We ran DFT-r2SCAN on Be-doped GaSb (F-43m, 5.5×10²⁰ cm⁻³, 3.12% of Ga sites substituted) (neutral dopants in a periodic supercell, lattice constants fixed at the undoped r2SCAN+rVV10 values, without SOC) (remark: not checked against measurements) and found that its host-core-aligned shift of the valence band maximum (VBM) with doping is 0.041 eV, its unfolded weight at the valence band edge Ev is 99 %, its Be character at the top of the valence band is 0.5 %, its conduction-band shift ΔEc relative to the undoped crystal, aligned at the host cores is 0.081 eV, its retained spectral weight at the conduction band minimum (CBM) is 98 % and its percentage contribution of beryllium to the conduction band minimum (CBM) is 0.4 %.
When nitrogen-doped diamond (Fd-3m, 3.12% of C sites substituted, 5.5×10²¹ cm⁻³) (non-SOC calculation, ordered array of charge-neutral dopants, undoped r2SCAN cell parameters, dopant point group 3m) is calculated with LAK on r2SCAN geometries (remark: not checked against measurements), the host-core-aligned shift of the valence band maximum (VBM) with doping is -0.076 eV, the unfolded weight at the valence band edge Ev is 93 %, the N character at the top of the valence band is 6.6 %, the energy of the minority-spin valence band edge relative to the majority-spin edge is 0.074 eV, the conduction-band shift ΔEc relative to the undoped crystal, aligned at the host cores is -0.239 eV and the retained spectral weight at the conduction band minimum (CBM) is 61 %.
When I-doped 2H-WS2 (P63/mmc) with 2.08% of S sites substituted (7.7×10²⁰ cm⁻³) (ordered uncharged dopants in a bulk layered crystal, r2SCAN+rVV10-optimized lattice of the undoped material, spin-orbit effects ignored) is calculated with LAK on r2SCAN+rVV10 geometries (remark: not checked against measurements; its carriers are neither clearly free nor bound), the host-core-aligned shift of the valence band maximum (VBM) with doping is -0.020 eV, the unfolded weight at the valence band edge Ev is 98 %, the I character at the top of the valence band is 0.2 %, the energy of the minority-spin valence band edge relative to the majority-spin edge is 0.013 eV, the conduction-band shift ΔEc relative to the undoped crystal, aligned at the host cores is -0.098 eV and the retained spectral weight at the conduction band minimum (CBM) is 91 %.
We ran LAK on r2SCAN+rVV10 geometries on Re-doped 2H-MoS2 (P63/mmc) with 2% of Mo sites substituted (3.7×10²⁰ cm⁻³) (ordered uncharged dopants in a bulk layered crystal, r2SCAN+rVV10-optimized lattice of the undoped material, spin-orbit effects ignored) (remark: not checked against measurements; its carriers are neither clearly free nor bound) and found that its host-core-aligned shift of the valence band maximum (VBM) with doping is -0.018 eV, its unfolded weight at the valence band edge Ev is 99 %, its Re character at the top of the valence band is 1.0 % and its energy of the minority-spin valence band edge relative to the majority-spin edge is 0.021 eV.
We ran HSE06 on r2SCAN geometries on GaP (F-43m) with C on 6.25% of the P sites (1.5×10²¹ cm⁻³) (periodic array of neutral dopants, at the undoped r2SCAN lattice, no spin-orbit coupling) (remark: not checked against measurements) and found that its host-core-aligned shift of the valence band maximum (VBM) with doping is 0.119 eV, its unfolded weight at the valence band edge Ev is 98 %, its C character at the top of the valence band is 4.2 %, its conduction-band shift ΔEc relative to the undoped crystal, aligned at the host cores is 0.081 eV, its retained spectral weight at the conduction band minimum (CBM) is 95 % and its percentage contribution of carbon to the conduction band minimum (CBM) is 0.7 %.
When 2H-MoS2 (P63/mmc) with F on 2.08% of the S sites (7.7×10²⁰ cm⁻³) (bulk layered crystal, periodic array of neutral dopants, at the undoped r2SCAN+rVV10 lattice, site symmetry m, no spin-orbit coupling) is calculated with r2SCAN on r2SCAN+rVV10 geometries (remark: not checked against measurements; another form is close in energy, and other methods may prefer it), the host-core-aligned shift of the valence band maximum (VBM) with doping is -0.012 eV, the unfolded weight at the valence band edge Ev is 97 %, the F character at the top of the valence band is 0.3 %, the energy of the minority-spin valence band edge relative to the majority-spin edge is 0.016 eV, the conduction-band shift ΔEc relative to the undoped crystal, aligned at the host cores is -0.003 eV and the retained spectral weight at the conduction band minimum (CBM) is 87 %.
When Zn2SnO4 (P4122) with a 1.56% F fraction on the O sublattice (7.7×10²⁰ cm⁻³) (periodic array of neutral dopants, site beside 3 Zn and 1 Sn, at the undoped r2SCAN lattice, site symmetry 1, no SOC) is calculated with TASK on r2SCAN geometries (remark: not checked against measurements; another form is close in energy, and other methods may prefer it), the host-core-aligned shift of the valence band maximum (VBM) with doping is -0.020 eV, the unfolded weight at the valence band edge Ev is 95 %, the F character at the top of the valence band is 0.0 %, the conduction-band shift ΔEc relative to the undoped crystal, aligned at the host cores is -0.087 eV, the retained spectral weight at the conduction band minimum (CBM) is 99 % and the percentage contribution of fluorine to the conduction band minimum (CBM) is 0.5 %.
We ran HSE06 on r2SCAN geometries on Zn2SnO4 (P4122) with 6.25% of the O sites occupied by H (3.1×10²¹ cm⁻³) (periodic array of neutral dopants, site beside 3 Zn and 1 Sn, at the undoped r2SCAN lattice, site symmetry 1, no SOC) (remark: not checked against measurements; its carriers are neither clearly free nor bound) and found that its host-core-aligned shift of the valence band maximum (VBM) with doping is -0.033 eV, its unfolded weight at the valence band edge Ev is 80 %, its H character at the top of the valence band is 0.1 %, its conduction-band shift ΔEc relative to the undoped crystal, aligned at the host cores is 0.283 eV, its retained spectral weight at the conduction band minimum (CBM) is 85 % and its percentage contribution of hydrogen to the conduction band minimum (CBM) is 4.7 %.